DFT results

Crystal; System; Method; Mean bond length ⟨d(Pb–host)⟩ for Pb at a site in the 6th atomic layer [Å]; Average Pb bond length to host neighbours, layer 9 [Å]
clean Si(001)-2×1, calculated in a cell of four dimers; neutral Pb atom on Si's site, 1.18 nm² cell; r2SCAN+rVV10; 2.58; 2.57